Computed values

r2SCAN run on L21 ScAu2Al, (331) face finished: work function = 4.33 eV
r2SCAN run on antiperovskite Sc3InN (Pm-3m), (111) surface finished: work function = 4.23 eV
r2SCAN run on D022 TaNi3 (I4/mmm), (111) surface, no spin finished: work function = 4.48 eV
r2SCAN run on Ti6Ga2N (P-3m1), (0001) face finished: work function = 4.20 eV
r2SCAN run on VWO4 (Pbcn), (111) face finished: work function = 4.40 eV
r2SCAN run on Ca2ZnSn3 (P6_3/mmc), (10-14) face finished: work function = 3.99 eV
r2SCAN run on Sr3RuO6 (P21/c), (10-1) surface finished: work function = 4.77 eV
r2SCAN run on YZr4N4 (I4/m), (100) face finished: work function = 2.67 eV
r2SCAN run on Fe8Co2Ga (C2/m), (110) face finished: work function = 3.84 eV
r2SCAN run on α-titanium carbosilicide, (10-12) face finished: work function = 3.49 eV [measured: Ti3SiC2 (P63/mmc): work function 5.07 eV]
r2SCAN run on CaFe4B4 (P42/n), (100) surface finished: work function = 2.89 eV
r2SCAN run on Ti3Pd5 (P4/mmm), (110) face finished: work function = 4.34 eV
r2SCAN run on ZrVMo (Imma), (103) surface finished: work function = 3.69 eV
r2SCAN run on MnZnSb (P2_1/m), (111) face finished: work function = 4.40 eV
r2SCAN run on FeCo (Fd-3m), (331) surface finished: work function = 4.45 eV
r2SCAN run on CaRu2Ga3 (Cmcm), (010) face finished: work function = 3.89 eV
r²SCAN+rVV10 run on Th2Cu2Sn (P4/mbm), (301) face finished: work function = 3.38 eV
r2SCAN run on cementite (triiron carbide) (Pnma), (111) face finished: work function = 4.17 eV
r2SCAN run on FeSb2 (Pnnm), (001) surface finished: work function = 4.28 eV
r2SCAN run on Fe3Ir4 (C2/m), (112) face finished: work function = 5.12 eV
r2SCAN run on V3N2 (Pmn2_1), (120) face finished: work function = 3.62 eV
r2SCAN run on Zr3HgO (Cmcm), (130) face finished: work function = 3.71 eV
r2SCAN run on MgPt2Si2 (P4/nmm), (112) face finished: work function = 4.54 eV
r2SCAN run on O-Ti2NbAl, (001) face finished: work function = 4.43 eV